Simulation summary

Within r²SCAN, an added hydrogen atom in amorphous Ta2N (in one cell, at the highest saddle of the easiest endless path, with nearby atoms Ta 1.80, Ta 1.89, Ta 1.94 Å away, without zero-point energy) (remark: not checked against measurements; for H in metallic glasses such barriers are mostly above the measured ones; a learned potential made the glass) is found to have an activation energy of permeation (per atom, from H2 gas) of 0.16 eV and an activation energy of diffusion of 0.82 eV.
Within RPBE on rescaled r²SCAN geometries, an added hydrogen atom in amorphous WSi2 (in one cell, at the highest saddle of the easiest endless path, with nearby atoms W 1.82, W 1.85, Si 2.01, Si 2.05 Å away, without zero-point energy) (remark: not checked against measurements; a cell of the glass isn't fully settled; for H in metallic glasses such barriers are mostly above the measured ones; a learned potential made the glass) is found to have an activation energy of permeation (per atom, from H2 gas) of 1.12 eV and an activation energy of diffusion of 0.90 eV.
Within r²SCAN, an added oxygen atom in amorphous WSi2 (in one cell, at the highest saddle of the easiest endless path, with nearby atoms Si 1.63, W 2.09, Si 2.14 Å away, without zero-point energy) (remark: not checked against measurements; for H in metallic glasses such barriers are mostly above the measured ones; a learned potential made the glass) is found to have an activation energy of permeation (per atom, from triplet O2 gas) of -0.76 eV and an activation energy of diffusion of 2.23 eV.
an extra H atom in amorphous Ti60Ni40 (in one cell, at the highest saddle of the easiest endless path, with nearby atoms Ni 1.59, Ti 1.87, Ti 1.97, Ti 1.97 Å away, without zero-point energy) was studied in PBEsol on rescaled r²SCAN geometries (remark: the same calculation in r2SCAN missed its lab check on diffusion barriers; for H in metallic glasses such barriers are mostly above the measured ones; a learned potential made the glass), where its activation energy of permeation (per atom, from H2 gas) equals -0.25 eV and its activation energy of diffusion equals 0.59 eV.
Within PBEsol on rescaled r²SCAN geometries, an added oxygen atom in amorphous Al60Ti40 (mean over cells, without zero-point energy) (remark: not checked against measurements; for H in metallic glasses such barriers are mostly above the measured ones; a learned potential made the glass) is found to have an activation energy of permeation (per atom, from triplet O2 gas) of -3.03 eV and an activation energy of diffusion of 1.82 eV.
Within PBEsol on rescaled r²SCAN geometries, an added fluorine atom in amorphous Ti35Si22N43 (in one cell, at the highest saddle of the easiest endless path, with nearby atoms Ti 1.99, Ti 2.00, Si 2.40 Å away, without zero-point energy) (remark: not checked against measurements; for H in metallic glasses such barriers are mostly above the measured ones; a learned potential made the glass) is found to have an activation energy of permeation (per atom, from F2 gas) of -1.70 eV and an activation energy of diffusion of 2.63 eV.
an added nitrogen atom in amorphous Ta2N (in one cell, at the highest saddle of the easiest endless path, with nearby atoms Ta 1.98, Ta 2.01, Ta 2.01, Ta 2.02 Å away, without zero-point energy) was studied in PBEsol on rescaled r²SCAN geometries (remark: not checked against measurements; exchange with the host's own atoms wasn't searched, and may be easier; for H in metallic glasses such barriers are mostly above the measured ones; a learned potential made the glass), where its activation energy of permeation (per atom, from N2 gas) equals -0.42 eV and its activation energy of diffusion equals 1.98 eV.
Within PBEsol on rescaled r²SCAN geometries, an added oxygen atom in amorphous W4N (in one cell, at the highest saddle of the easiest endless path, with nearby atoms W 2.00, W 2.00, W 2.10, W 2.11 Å away, without zero-point energy) (remark: not checked against measurements; for H in metallic glasses such barriers are mostly above the measured ones; a learned potential made the glass) is found to have an activation energy of permeation (per atom, from triplet O2 gas) of -0.89 eV.
an added nitrogen atom in amorphous Ti42Si8N50 (mean over cells, without zero-point energy) was studied in RPBE on rescaled r²SCAN geometries (remark: not checked against measurements; exchange with the host's own atoms wasn't searched, and may be easier; for H in metallic glasses such barriers are mostly above the measured ones; a learned potential made the glass), where its activation energy of permeation (per atom, from N2 gas) equals 1.41 eV.
Within PBEsol on rescaled r²SCAN geometries, an extra F atom in amorphous Ta2N (in one cell, at the highest saddle of the easiest endless path, with nearby atoms Ta 2.03, Ta 2.08, Ta 2.27, N 2.31 Å away, without zero-point energy) (remark: not checked against measurements; a cell of the glass isn't fully settled; for H in metallic glasses such barriers are mostly above the measured ones; a learned potential made the glass) is found to have an activation energy of permeation (per atom, from F2 gas) of -0.81 eV.
an added oxygen atom in amorphous Ru50Ta50 (in one cell, at the highest saddle of the easiest endless path, with nearby atoms Ta 2.00, Ta 2.00, Ta 2.02 Å away, without zero-point energy) was studied in r²SCAN (remark: not checked against measurements; for H in metallic glasses such barriers are mostly above the measured ones; a learned potential made the glass), where its activation energy of permeation (per atom, from triplet O2 gas) equals -1.93 eV and its activation energy of diffusion equals 1.51 eV.
Within r²SCAN, an added hydrogen atom in amorphous TiN (in one cell, at the highest saddle of the easiest endless path, with nearby atoms N 1.31, N 1.37, Ti 2.07, Ti 2.13, Ti 2.36, Ti 2.54, Ti 2.58 Å away, without zero-point energy) (remark: not checked against measurements; for H in metallic glasses such barriers are mostly above the measured ones; a learned potential made the glass) is found to have an activation energy of permeation (per atom, from H2 gas) of 1.33 eV and an activation energy of diffusion of 2.05 eV.
Within r²SCAN, an added hydrogen atom in amorphous Ta4N5 (mean over cells, without zero-point energy) (remark: not checked against measurements; for H in metallic glasses such barriers are mostly above the measured ones; a learned potential made the glass) is found to have an activation energy of permeation (per atom, from H2 gas) of 1.49 eV and an activation energy of diffusion of 1.84 eV.
Within RPBE on rescaled r²SCAN geometries, an extra F atom in amorphous Ta4N5 (in one cell, at the highest saddle of the easiest endless path, with nearby atoms Ta 2.18, Ta 2.21, N 2.29, N 2.42, N 2.43 Å away, without zero-point energy) (remark: not checked against measurements; for H in metallic glasses such barriers are mostly above the measured ones; a learned potential made the glass) is found to have an activation energy of permeation (per atom, from F2 gas) of -0.57 eV.
an extra F atom in amorphous Ti37Al27C36 (in one cell, at the highest saddle of the easiest endless path, with nearby atoms Al 1.80, Al 1.81, Al 2.67 Å away, without zero-point energy) was studied in RPBE on rescaled r²SCAN geometries (remark: not checked against measurements; for H in metallic glasses such barriers are mostly above the measured ones; a learned potential made the glass), where its activation energy of permeation (per atom, from F2 gas) equals -1.85 eV and its activation energy of diffusion equals 1.80 eV.
Within RPBE on rescaled r²SCAN geometries, an added chlorine atom in amorphous Ti37Al27C36 (in one cell, at the highest saddle of the easiest endless path, with nearby atoms Al 2.35, Al 2.44, Ti 2.46, Ti 2.47, Ti 2.86 Å away, without zero-point energy) (remark: not checked against measurements; for H in metallic glasses such barriers are mostly above the measured ones; a learned potential made the glass) is found to have an activation energy of permeation (per atom, from Cl2 gas) of 1.91 eV.
Within RPBE on rescaled r²SCAN geometries, an added hydrogen atom in amorphous Ni50Zr50 (in one cell, at the highest saddle of the easiest endless path, with nearby atoms Ni 1.57, Zr 2.03, Zr 2.10 Å away, without zero-point energy) (remark: the same calculation in r2SCAN missed its lab check on diffusion barriers; for H in metallic glasses such barriers are mostly above the measured ones; a learned potential made the glass) is found to have an activation energy of permeation (per atom, from H2 gas) of 0.06 eV and an activation energy of diffusion of 0.68 eV.
Within r²SCAN, an added carbon atom in amorphous Ta2N (in one cell, at the highest saddle of the easiest endless path, with nearby atoms Ta 1.99, Ta 2.12, Ta 2.21, Ta 2.30, Ta 2.31 Å away, without zero-point energy) (remark: not checked against measurements; for H in metallic glasses such barriers are mostly above the measured ones; a learned potential made the glass) is found to have an activation energy of permeation (per atom, from diamond) of 1.23 eV and an activation energy of diffusion of 2.32 eV.
Within PBEsol on rescaled r²SCAN geometries, an added hydrogen atom in amorphous Ta36Si14N50 (in one cell, at the highest saddle of the easiest endless path, with nearby atoms Si 1.56, Ta 1.81, Ta 1.84 Å away, without zero-point energy) (remark: not checked against measurements; for H in metallic glasses such barriers are mostly above the measured ones; a learned potential made the glass) is found to have an activation energy of permeation (per atom, from H2 gas) of 1.36 eV and an activation energy of diffusion of 2.16 eV.
an added hydrogen atom in amorphous Mo2C (mean over cells, without zero-point energy) was studied in RPBE on rescaled r²SCAN geometries (remark: not checked against measurements; for H in metallic glasses such barriers are mostly above the measured ones; a learned potential made the glass), where its activation energy of permeation (per atom, from H2 gas) equals 0.74 eV and its activation energy of diffusion equals 0.72 eV.
an added oxygen atom in amorphous Ru72B28 (in one cell, at the highest saddle of the easiest endless path, with nearby atoms B 1.41, Ru 2.00, Ru 2.13, Ru 2.33, Ru 2.45 Å away, without zero-point energy) was studied in r²SCAN (remark: not checked against measurements; for H in metallic glasses such barriers are mostly above the measured ones; a learned potential made the glass), where its activation energy of permeation (per atom, from triplet O2 gas) equals 1.00 eV and its activation energy of diffusion equals 1.66 eV.
an added oxygen atom in amorphous Ti35Si22N43 (mean over cells, without zero-point energy) was studied in RPBE on rescaled r²SCAN geometries (remark: not checked against measurements; for H in metallic glasses such barriers are mostly above the measured ones; a learned potential made the glass), where its activation energy of permeation (per atom, from triplet O2 gas) equals -1.50 eV.